Calculated properties

With TPSS, we obtain for orthorhombic RhIrNi2Al4 [Pmm2] a mean density of states in a window of roughly ±0.2 eV centred on EF of 0.404 states/eV per atom.

With vdW-DF-cx, we obtain for Ni5CuSi4 [P4/mmm] a mean density of states in a window of roughly ±0.2 eV centred on EF of 0.359 states/eV per atom.